Compound	Space group	Functional	Remark	Energy relative to the composition-weighted average of CuAlO2 and AgAlO2 in their R-3m forms [meV/atom]
monoclinic Cu2AgAl3O6	C2/m	HSE06	doubtful: it includes the strain energy of another functional's geometry	13.26